Simulation summary

HfTe (P4/nmm) | r2SCAN+D3 | compression modulus: 54 GPa
Cs3Ga2BTe2S4 (P-1) | r2SCAN+rVV10 | compression modulus: 16 GPa